Computed values

## SnGe2Te3 (P-3m1)
PBEsol results
mean atomic volume: 28.2 Å³ per atom

## Ti₃Mo₃Ge₅ (Cm, #8)
LDA results
density of states within about 0.4 eV of the Fermi energy: 0.781 states/eV per atom